- IGZO (InGaZnO4) (space group P2/m, #10), interstitial nitrogen atom (N(i)), ordered cations, spin moment of 0 μB in the +5 charge state and 1 μB in the +4 charge state: DD-r2SCAN (remark: a lower electronic state was found; one charge is never the lowest (negative U); an unsure charge correction; such values missed their lab check) relaxation energy (charge +5, from the geometry of charge +4) 1.86 eV, Huang Rhys factor (charge +5, from the geometry of charge +4) 56, effective phonon energy (charge +5, along the +5/+4 configuration coordinate) 31 meV, relaxation energy (charge +4, from the geometry of charge +5) 1.66 eV, Huang Rhys factor (charge +4, from the geometry of charge +5) 47, effective phonon energy (charge +4, along the +5/+4 configuration coordinate) 32 meV
- beta-silicon nitride (space group P63/m, #176), arsenic substitutional on silicon (As(Si)), net spin moment: 0 μB for charge +1, 1 μB for charge 0: HSE (remark: one charge is never the lowest (negative U); such values missed their lab check) relaxation energy (charge +1, from the geometry of charge 0) 1.60 eV, Huang Rhys factor (charge +1, from the geometry of charge 0) 27, effective phonon energy (charge +1, along the +1/0 configuration coordinate) 55 meV, relaxation energy (charge 0, from the geometry of charge +1) 1.39 eV, Huang Rhys factor (charge 0, from the geometry of charge +1) 25, effective phonon energy (charge 0, along the +1/0 configuration coordinate) 51 meV
- diamond cubic Si (space group Fd-3m), interstitial Ge, net spin 1 μB at charge +1 and 0 μB at charge 0, in a metastable form at charge +1: HISS (remark: one charge is never the lowest (negative U); such values missed their lab check) relaxation energy (charge +1, from the geometry of charge 0) 0.28 eV, Huang Rhys factor (charge +1, from the geometry of charge 0) 24, effective phonon energy (charge +1, along the +1/0 configuration coordinate) 11 meV, relaxation energy (charge 0, from the geometry of charge +1) 0.33 eV, Huang Rhys factor (charge 0, from the geometry of charge +1) 22, effective phonon energy (charge 0, along the +1/0 configuration coordinate) 15 meV
- germanium (Ge), substitutional silver atom (Ag(Ge)), net spin moment: 2 μB for charge -1, 1 μB for charge -2: HSE (remark: the spin is unsure; such values missed their lab check) relaxation energy (charge -1, from the geometry of charge -2) 0.07 eV, Huang Rhys factor (charge -1, from the geometry of charge -2) 6.1, effective phonon energy (charge -1, along the -1/-2 configuration coordinate) 11 meV, relaxation energy (charge -2, from the geometry of charge -1) 0.08 eV, Huang Rhys factor (charge -2, from the geometry of charge -1) 7.2, effective phonon energy (charge -2, along the -1/-2 configuration coordinate) 11 meV
- monoclinic hafnium oxide, osmium substitutional on hafnium (Os(Hf)), net spin moment: 2 μB for charge 0, 1 μB for charge -1: DD-r2SCAN (remark: such values missed their lab check) relaxation energy (charge 0, from the geometry of charge -1) 0.89 eV, Huang Rhys factor (charge 0, from the geometry of charge -1) 17, effective phonon energy (charge 0, along the 0/-1 configuration coordinate) 46 meV, relaxation energy (charge -1, from the geometry of charge 0) 0.90 eV, Huang Rhys factor (charge -1, from the geometry of charge 0) 17, effective phonon energy (charge -1, along the 0/-1 configuration coordinate) 45 meV
- α-alumina (space group R-3c, #167), phosphorus substitutional on oxygen (P(O)), M_tot = 0 μ_B at q = +3, M_tot = 1 μ_B at q = +2, metastable state at q = +2: r²SCAN (remark: it has rearranged away from the named sites; one charge is never the lowest (negative U); such values missed their lab check) relaxation energy (charge +3, from the geometry of charge +2) 1.49 eV, Huang Rhys factor (charge +3, from the geometry of charge +2) 33, effective phonon energy (charge +3, along the +3/+2 configuration coordinate) 38 meV, relaxation energy (charge +2, from the geometry of charge +3) 1.95 eV, Huang Rhys factor (charge +2, from the geometry of charge +3) 35, effective phonon energy (charge +2, along the +3/+2 configuration coordinate) 50 meV
- zinc-blende Si0.5Ge0.5 (space group F-43m, #216), vacant germanium site (Va(Ge)), chemically ordered alloy, total spin moment of 2 μ_B in the -2 charge state and 1 μ_B in the -3 charge state: DD-r2SCAN (remark: the same atoms are lower as another defect; the spin is unsure; it has rearranged away from the named sites; such values missed their lab check) relaxation energy (charge -3, from the geometry of charge -2) 0.85 eV
- gallium nitride (GaN), gallium interstitial (Ga(i)), net spin moment: 1 μB for charge +2, 0 μB for charge +1: HSE (remark: such values missed their lab check) relaxation energy (charge +2, from the geometry of charge +1) 0.99 eV, relaxation energy (charge +1, from the geometry of charge +2) 0.93 eV
- alpha-quartz silica, complex of a carbon substitutional on oxygen and an interstitial hydrogen atom (C(O)–H(i)), net spin moment: 1 μB for charge 0, 0 μB for charge -1: r²SCAN (remark: such values missed their lab check) relaxation energy (charge 0, from the geometry of charge -1) 1.16 eV, Huang Rhys factor (charge 0, from the geometry of charge -1) 19, effective phonon energy (charge 0, along the 0/-1 configuration coordinate) 49 meV, relaxation energy (charge -1, from the geometry of charge 0) 1.14 eV, Huang Rhys factor (charge -1, from the geometry of charge 0) 19, effective phonon energy (charge -1, along the 0/-1 configuration coordinate) 51 meV
- m-zirconia, ruthenium substitutional on zirconium (Ru(Zr)), net spin moment: 2 μB for charge 0, 1 μB for charge -1: HISS (remark: such values missed their lab check) relaxation energy (charge 0, from the geometry of charge -1) 0.93 eV, Huang Rhys factor (charge 0, from the geometry of charge -1) 15, effective phonon energy (charge 0, along the 0/-1 configuration coordinate) 54 meV, relaxation energy (charge -1, from the geometry of charge 0) 0.96 eV, Huang Rhys factor (charge -1, from the geometry of charge 0) 16, effective phonon energy (charge -1, along the 0/-1 configuration coordinate) 53 meV
- wurtzite AlN (space group P63mc), Be on Al's site next to a vacancy of Al, net spin 0 μB at charge -2 and 1 μB at charge -3: HSE (remark: the spin is unsure; may be a broken-symmetry spin state; the pair isn't bound at some charges; such values missed their lab check) relaxation energy (charge -2, from the geometry of charge -3) 0.71 eV, Huang Rhys factor (charge -2, from the geometry of charge -3) 12, effective phonon energy (charge -2, along the -2/-3 configuration coordinate) 52 meV, relaxation energy (charge -3, from the geometry of charge -2) 0.81 eV, Huang Rhys factor (charge -3, from the geometry of charge -2) 13, effective phonon energy (charge -3, along the -2/-3 configuration coordinate) 56 meV
- 4H-silicon carbide, carbon–silicon divacancy (Va(C)–Va(Si)), on a hexagonal C lattice site and a quasi-cubic Si lattice site, total spin moment 0 μB in the -2 charge state and 1 μB in the -3 charge state: HSE (remark: such values missed their lab check) relaxation energy (charge -2, from the geometry of charge -3) 0.48 eV, Huang Rhys factor (charge -2, from the geometry of charge -3) 12, effective phonon energy (charge -2, along the -2/-3 configuration coordinate) 36 meV, relaxation energy (charge -3, from the geometry of charge -2) 0.48 eV, Huang Rhys factor (charge -3, from the geometry of charge -2) 11, effective phonon energy (charge -3, along the -2/-3 configuration coordinate) 38 meV